Computed values

When Ge$_{6}$SiSn$_{5}$ (P31m, no. 157) is calculated with PW91 (remark: doubtful: it includes the strain energy of another functional's geometry), the ΔH$_{mix}$ relative to SiGe (P63mc) and SnGe (P63mc) is 10.24 meV/atom.